Computed values

Task: estimate the r2SCAN result for Ti<sub>3</sub>AgCu<sub>4</sub> (Pmm2).
Answer: density of states within about 0.4 eV of the Fermi level 0.758 states/eV per atom

Task: estimate the rMS-RPBEl result for Ga substituting for Si in CsCl-type CoSi (Pm-3m) (1 in 16).
Answer: density of states within about 0.4 eV of the Fermi level 0.465 states/eV per atom, spin polarisation near the Fermi level -55.56 %, net spin moment of the cell 14.31 μB and largest spin moment on one atom 0.909 μB

Task: estimate the vdW-DF-cx result for RuAg<sub>2</sub>Zn<sub>5</sub> (C2/m) (remark: doubtful).
Answer: density of states within about 0.4 eV of the Fermi level 0.369 states/eV per atom

Task: estimate the r2SCAN+D3(BJ)-ATM result for a neutral C-on-N antisite (next to 2 Nb and 4 Ti) in Ti2Nb2CN3 (P4/mmm) (32-atom cell).
Answer: density of states within about 0.4 eV of the Fermi level 0.397 states/eV per atom